* C8H9NSe (P-1), +1.5% (001) biaxial strain: rVV10 volume per atom 10.3 Å^3/atom
* Tl2VSCl5 (I4mm), +3% (001) biaxial strain: DFT-HSE06 length of lattice vector a 7.093 Å, lattice parameter c 9.766 Å, theoretical density 4.522 g/cc, average nearest-neighbor distance 2.534 Å, minimum distance from Cl to its nearest neighbors 2.311 Å, longest Cl–neighbour distance in the first coordination sphere 2.502 Å
* HgBrI (Cmc2_1): r²SCAN+D3(BJ) volume per atom 36.5 Å^3/atom
* PbLa2O4 (Cmcm): DFT-PBEsol volume per atom 17.5 Å^3/atom
* Zn2NF (Fd-3m): DFT-r2SCAN volume per atom 11.0 Å^3/atom
* CdIn2SiO6 (R3), +4.5% [0001] uniaxial strain, lateral dimensions fixed: DFT-PBEsol E_strained − E_unstrained 15.89 meV per atom, σ (uniaxial, tension positive) 10.19 GPa
* Mg4LaAl3 (P4/mmm), -2% (100) biaxial strain: DFT-r2SCAN volume per atom 23.5 Å^3/atom
* CI3F3Si (C2/m): DFT (LDA) (remark: doubtful) orientationally averaged effective hole mass (harmonic average) 1.696 m_0
* Ti4HfSiN2 (P-6m2): DFT-HSE06 volume per atom 13.4 Å^3/atom
* Hg2Sn2SeTe3 (C2/m): DFT (LDA) N(E) within ~0.2 eV of E_F 0.374 states/eV per atom
* CaCoSb2 (P4/nmm): DFT (LDA) (remark: doubtful: the k-mesh, or the interpolation on it, may be too coarse) magnetocrystalline anisotropy per atom (positive favours an easy axis over an easy plane) 0.004 meV per atom, magnetocrystalline anisotropy constant K (K > 0 for an easy axis) 0.033 MJ/m³
* ScBi2AlGaN5 (Cm): PET-OMat-S (machine-learned potential) bulk modulus K 108 GPa